Calculated properties

[DD-PBE0 on HSE06 geometries] monoclinic HfO2, lead substituting for hafnium (Pb_{Hf}), charge +1, spin 1/2, about C1 symmetry, nucleus: Hf with 7 O at 2.04 to 2.22 Å, 2.17 Å from the atom with the most spin: N↑ − N↓ in the atom's Voronoi cell = -0.013 electrons
[r2SCAN on HSE06 geometries] 4H-SiC (P63mc), Be on Si's site next to Mg on Si's site, 4H polytype, charge -1, spin 1/2, on the hexagonal site of Si and the hexagonal site of Si, about C1 symmetry, nucleus: C with 4 Si at 1.88 to 1.91 Å, 2.89 Å from the atom with the most spin (remark: may be spin-contaminated): N↑ − N↓ in the atom's Voronoi cell = 0.085 electrons
[r2SCAN on HSE06 geometries] Si-I, beryllium on a lattice site (Be_{Si}), charge -1, spin 1/2, about Cs symmetry, nucleus: Si with 1 Be at 2.33 Å and 3 Si at 2.35 to 2.36 Å, with the most spin (remark: probably depends on the cell's size): N↑ − N↓ in the atom's Voronoi cell = 0.146 electrons
[HSE06] monoclinic ZrO2 (P21/c), N on O's site next to Y on Zr's site, charge -1, spin 1/2, on the O site with 4 Zr at a mean 2.21 Å, about C1 symmetry, nucleus: Y with 6 O at 2.15 to 2.34 Å and 1 N at 2.46 Å, part of the defect, 2.46 Å from the atom with the most spin (remark: this charge is never the stable one): N↑ − N↓ in the atom's Voronoi cell = 0.032 electrons, spin-up minus spin-down s occupation in the atom's PAW sphere = 0.002 electrons, p-orbital spin population in the atom's PAW sphere = 0.026 electrons, d-projected spin magnetization within the atom's PAW sphere = 0.029 electrons, f-projected spin magnetization within the atom's PAW sphere = 0.007 electrons
[DD-PBE0 on HSE06 geometries] HfZrO4 (Pc), Y on Zr's site, polar orthorhombic phase, Hf and Zr in alternate (001) planes, charge +1, spin 1, about C1 symmetry, nucleus: Hf with 7 O at 2.05 to 2.22 Å, 3.69 Å from the atom with the most spin (remark: a lower, rearranged state exists): N↑ − N↓ in the atom's Voronoi cell = -0.018 electrons